DFT results

fluorinated monoclinic HfO2(001), with 7.6 bridging F per nm², C atom (in C5HF6O2; bonded to 3 F and C; C-F 1.33 to 1.34 Å, C-C 1.54 Å) of reacted hexafluoroacetylacetone (enol) (split into C5HF6O2 (on Hf) and H (on O)), coverage 0.95 per nm² | PBEsol ΔSCF on r²SCAN+rVV10 geometries (remark: not checked against measurements; one of several forms of this termination; the surface is metastable, as it has a lower form; other products may be lower) | core-level C 1s binding-energy shift (relative to C bonded to 3 F and C in gaseous Hhfac, 1.32, 1.34, 1.35 and 1.54 Å from its heavy neighbours): -0.78 eV